{"compound": "rhodium diarsenide", "space_group": "P2_1/c, no. 14", "system": "temperature: 300, doping: 20", "method": "a constant relaxation time in r2SCAN with spin-orbit coupling", "n-type Seebeck coefficient S (CRTA, n = 10²⁰ cm⁻³, T = 300 K) [μV K⁻¹]": -186, "CRTA Seebeck coefficient α at a p-type carrier density of 10²⁰ cm⁻³ and 300 K [μV K⁻¹]": 162}